Ge7C [Pmm2, no. 25], biaxial ε_∥ = +1%, (010) plane
functional: hybrid DFT (HSE06)
theoretical energy gap: 0.0 eV

Zr4C2AsSe [P-6m2, no. 187], with the lattice vectors of Ti4C2AsSe
functional: r2SCAN+rVV10
density of states N(E) averaged over approximately E_F ± 0.2 eV: 0.320 states/eV per atom

CaB2S4 [I4/m, no. 87]
functional: DFT-PBEsol
theoretical direct band gap: 2.592 eV

Ba2PbMnO6 [P-3m1, no. 164], up-up-down spin configuration
functional: LDA+U
magnetic moment: 0.1 μ_B/atom

Ga4Al4P5As3 [Pmm2, no. 25]
functional: SevenNet-0 (machine-learned potential)
θ_D^el: 355.2 K

Sc4RhCu2In [R-3m, no. 166]
functional: PET-OMat-S (machine-learned potential)
lowest q = 0 optical phonon frequency ν_opt (minus sign if imaginary): 64.24 cm-1

PuCo2Si2 [Fmmm, no. 69], +2.25% strain along [100], no Poisson relaxation
functional: DFT (r2SCAN)
theoretical energy gap: 0.0 eV

CeRuAsO [P4/nmm, no. 129]
functional: DFT-PBEsol
transverse sound velocity v_t of the polycrystalline aggregate: 2.799 km/s
θ_D^el: 365.8 K

CeRu2As2 [I4/mmm, no. 139], biaxial ε_∥ = +1%, (001) plane
functional: DFT-PBEsol
spin polarisation near the Fermi level: 51.59 %
largest on-site spin moment: 0.349 Bohr magnetons
ΔE vs. the undeformed cell: 2.985 meV per atom
average in-plane stress (σ_xx + σ_yy)/2 (tensile > 0): 2.825 GPa

Ni6SiGe [P4/mmm], +1% uniaxial strain along [100]
functional: hybrid DFT (HSE06)
theoretical energy gap: 0.0 eV

hexagonal La2O3 [P-3m1], +3% shear strain between [1-100] and [0001]
functional: hybrid DFT (HSE06)
remark: doubtful
direction-averaged hole mass m_h (harmonic mean): 1.541 m0

BaCa2Al2Ga2 [R-3m, no. 166]
functional: vdW-DF
formation enthalpy: -0.4 eV atom⁻¹

MnGa2S4 [P-3m1, no. 164]
functional: r2SCAN+rVV10
remark: not the ground state
magnetic moment: 0.7 μ_B/atom

Sr2PtAuGa12 [I4/mmm, no. 139], biaxial ε_∥ = +3%, (100) plane
functional: hybrid DFT (HSE06)
theoretical energy gap: 0.0 eV

IrTl2AsO8 [Cmmm, no. 65]
functional: SCAN+rVV10
magnetic moment: 0.1 μ_B/atom

SrAl2P2 [P63/mmc]
functional: DFT (LDA)
volume per atom: 22 Å3/atom